Formula & Symmetry & Case & Theory & Remark & net spin magnetic moment per cell [μ_B] & Highest spin moment of any atom [μ_B] \\
\hline
rhombohedral BiFeO3 & R3c & neutral Fe vacancy, 30-atom cell & DFT-PBEsol & - & 0.003 & 3.729 \\
lonsdaleite (C) & P63/mmc & neutral F interstitial, 72-atom cell & DFT-r2SCAN & doubtful: the moment doesn't fit the electron count, so bands are partly filled on this k-mesh & 0.852 & 0.107 \\
CdInGaO₄ & Imma & neutral Vac_In, supercell of 28 atoms & DFT-PBE & - & 2.999 & 0.350 \\
wurtzite LiBr & - & neutral Vac_Li, supercell of 36 atoms & optB88-vdW & - & 0.998 & 0.136 \\
Si₂CSn & R3m & neutral Vac_Sn, supercell of 28 atoms & MS2 & - & 2 & 0.297 \\
MgHgI₄ & P2₁/m & neutral Vac_I (site 3 of 4), supercell of 24 atoms & PBE+D3 & doubtful & 0.000 & 0.000 \\
WMoSSe₃ & P3m1 & neutral Se_W, 24-atom supercell at -2% (0001) epitaxial strain & PBEsol0 & doubtful & 0.500 & 0.183 \\
ZnIn₂S₄ & I4̄ & Sn_In (site 1 of 2), 10% Sn doping & DFT-PBEsol & doubtful: the moment doesn't fit the electron count, so bands are partly filled on this k-mesh & 0.750 & 0.113 \\
ScInN₂ & R3̄m & neutral Vac_In, supercell of 28 atoms & DFT-r2SCAN & doubtful: the moment doesn't fit the electron count, so bands are partly filled on this k-mesh & 2.266 & 0.209 \\
Na₆CdCl₈ & Fm3̄m & neutral Naᵢ, supercell of 30 atoms & rSCAN & doubtful & 0.000 & 0.000 \\
YLuSe₂F₂ & R3̄m & Hf_Lu, substitution level 1/4 & DFT-PBE & doubtful & 0.100 & 0.028 \\
willemite-II Si₃N₄ & I4̄3d & C_N, substitution level 1/16 & PBE+D3 & - & 0.999 & 0.345 \\
Sr₆AlGaN₆ & P6̄ & neutral Vac_N (next to 1 Ga), supercell of 28 atoms & PBE+D3(BJ) & doubtful & 0.000 & 0.000 \\
InAlAs2 & R3m & Cd substituting for In (site 2 of 2), 12.5% Cd & DFT-PBEsol & doubtful: the k-mesh, or the interpolation on it, may be too coarse & 0.496 & 0.051 \\
YAlO3 & R32 & N substituting for O (next to 2 Al and 2 Y), 16.7% N & DFT-PBE & - & 1 & 0.552 \\
NaLiTaNbO6 & R3 & neutral Ta vacancy, 40-atom cell & DFT-PBE & - & 5 & 0.815 \\